- ScAgGe in F-43m: r2SCAN+rVV10 crystallographic density Dx 6.27 g/cm3, E_compound − E_competing phases 205 meV per atom, cohesion energy 4.23 eV atom⁻¹, electronic density of states at the Fermi level N(EF) 0.07 per eV per atom
- NdAg5As2 in P4/nmm: r²SCAN crystallographic density Dx 8.85 g/cm3, E_compound − E_competing phases 15 meV per atom, electronic density of states at the Fermi level N(EF) 0.17 per eV per atom
- double perovskite LiNd2OsO6: r²SCAN crystallographic density Dx 7.95 g/cm3, E_compound − E_competing phases -41 meV per atom
- BaMo3O3N2 in Pmna: r²SCAN crystallographic density Dx 7.43 g/cm3, E_compound − E_competing phases 40 meV per atom, cohesion energy 5.78 eV atom⁻¹, electronic density of states at the Fermi level N(EF) 0.31 per eV per atom
- Sr2MgN2 in I4/mmm: r²SCAN crystallographic density Dx 3.75 g/cm3, E_compound − E_competing phases 142 meV per atom, cohesion energy 3.61 eV atom⁻¹, electronic density of states at the Fermi level N(EF) 0.02 per eV per atom
- antiperovskite La3AlC: r2SCAN+rVV10 crystallographic density Dx 5.38 g/cm3, E_compound − E_competing phases 41 meV per atom, cohesion energy 5.11 eV atom⁻¹, electronic density of states at the Fermi level N(EF) 0.62 per eV per atom
- Nb6IrSi in C2: r²SCAN crystallographic density Dx 9.27 g/cm3, E_compound − E_competing phases 161 meV per atom, cohesion energy 6.63 eV atom⁻¹, electronic density of states at the Fermi level N(EF) 0.72 per eV per atom
- (PH4)(H2PO2) in Cmme: r2SCAN+D4 crystallographic density Dx 1.81 g/cm3, E_compound − E_competing phases 75 meV per atom
- half-Heusler ZrPdPb in F-43m: r²SCAN crystallographic density Dx 10.07 g/cm3, E_compound − E_competing phases -107 meV per atom, cohesion energy 4.84 eV atom⁻¹
- La2MoO6 in I-42m: r²SCAN crystallographic density Dx 5.23 g/cm3, E_compound − E_competing phases 84 meV per atom, cohesion energy 6.49 eV atom⁻¹
- Na2PdTe in P-3m1: r2SCAN+rVV10 crystallographic density Dx 4.26 g/cm3, E_compound − E_competing phases 219 meV per atom, cohesion energy 2.91 eV atom⁻¹
- Ta4Ni3Zn in Fm-3m: r²SCAN crystallographic density Dx 12.14 g/cm3, E_compound − E_competing phases 780 meV per atom, cohesion energy 5.38 eV atom⁻¹, electronic density of states at the Fermi level N(EF) 1.06 per eV per atom
- ThWOs2 in R-3m: r²SCAN crystallographic density Dx 17.45 g/cm3, E_compound − E_competing phases 82 meV per atom, cohesion energy 7.65 eV atom⁻¹, electronic density of states at the Fermi level N(EF) 0.69 per eV per atom
- SrCaOI2 in C2/m: r2SCAN+rVV10 crystallographic density Dx 4.47 g/cm3, E_compound − E_competing phases 79 meV per atom, cohesion energy 4.38 eV atom⁻¹
- K14Co8O23 in Cm: r2SCAN+U crystallographic density Dx 2.98 g/cm3, E_compound − E_competing phases 39 meV per atom
- KRh2As2 in I4/mmm: r²SCAN crystallographic density Dx 6.11 g/cm3, cohesion energy 4.20 eV atom⁻¹, electronic density of states at the Fermi level N(EF) 0.29 per eV per atom